At the DFT-r2SCAN level, Hf2PdZn16 [R3m] shows an absorption of a small sphere in water (400 to 700 nm) of 11 μm²/μm³ and an absorption of a small sphere in water (700 to 1350 nm) of 5.2 μm²/μm³.
According to DFT-r2SCAN, AgIn2Y [P4/mmm] has an absorption of a small sphere in water (400 to 700 nm) of 17 μm²/μm³ and an absorption of a small sphere in water (700 to 1350 nm) of 5.8 μm²/μm³.
According to DFT-r2SCAN, ordered BaZn2Ge1.5Si0.5 [P-4m2] has an absorption of a small sphere in water (400 to 700 nm) of 11 μm²/μm³ and an absorption of a small sphere in water (700 to 1350 nm) of 7.0 μm²/μm³.
According to DFT-r2SCAN, AuPt2Ti [P4/mmm] has an absorption of a small sphere in water (400 to 700 nm) of 6.9 μm²/μm³ and an absorption of a small sphere in water (700 to 1350 nm) of 2.7 μm²/μm³.
At the DFT-r2SCAN level, ScPdCu [I4mm] shows an absorption of a small sphere in water (400 to 700 nm) of 15 μm²/μm³ and an absorption of a small sphere in water (700 to 1350 nm) of 9.9 μm²/μm³.
At the DFT-r2SCAN level, Ag9MgZn2 [P4/mmm] shows an absorption of a small sphere in water (400 to 700 nm) of 33 μm²/μm³ and an absorption of a small sphere in water (700 to 1350 nm) of 0.62 μm²/μm³.
At the DFT-r2SCAN level, Au4Zn3Al [I4/mmm] shows an absorption of a small sphere in water (400 to 700 nm) of 11 μm²/μm³ and an absorption of a small sphere in water (700 to 1350 nm) of 3.0 μm²/μm³.
At the DFT-r2SCAN level, Ca3NTl [Pm-3m] shows an absorption of a small sphere in water (400 to 700 nm) of 20 μm²/μm³ and an absorption of a small sphere in water (700 to 1350 nm) of 19 μm²/μm³.
According to DFT-r2SCAN, MgNi2Zr [P4/mmm] has an absorption of a small sphere in water (400 to 700 nm) of 17 μm²/μm³ and an absorption of a small sphere in water (700 to 1350 nm) of 7.9 μm²/μm³.
At the DFT-r2SCAN level, AuGaGe [P6_3mc] shows an absorption of a small sphere in water (400 to 700 nm) of 11 μm²/μm³ and an absorption of a small sphere in water (700 to 1350 nm) of 6.8 μm²/μm³.
At the DFT-r2SCAN level, AlGe2Y2 [P4/mbm] shows an absorption of a small sphere in water (400 to 700 nm) of 11 μm²/μm³ and an absorption of a small sphere in water (700 to 1350 nm) of 4.5 μm²/μm³.
At the DFT-r2SCAN level, strontium digermanide [R-3m] shows an absorption of a small sphere in water (400 to 700 nm) of 8.3 μm²/μm³ and an absorption of a small sphere in water (700 to 1350 nm) of 1.9 μm²/μm³.
According to DFT-r2SCAN, Ga4MgY [Immm] has an absorption of a small sphere in water (400 to 700 nm) of 9.3 μm²/μm³ and an absorption of a small sphere in water (700 to 1350 nm) of 3.6 μm²/μm³.
According to DFT-r2SCAN, Sr2ScPd4Sn3 [P-4m2] has an absorption of a small sphere in water (400 to 700 nm) of 27 μm²/μm³ and an absorption of a small sphere in water (700 to 1350 nm) of 7.6 μm²/μm³.
According to DFT-r2SCAN, Al3NiRh2 [P4/mmm] has an absorption of a small sphere in water (400 to 700 nm) of 21 μm²/μm³ and an absorption of a small sphere in water (700 to 1350 nm) of 6.6 μm²/μm³.
According to DFT-r2SCAN, Nb12Au3Al [Pmmm] has an absorption of a small sphere in water (400 to 700 nm) of 11 μm²/μm³ and an absorption of a small sphere in water (700 to 1350 nm) of 3.2 μm²/μm³.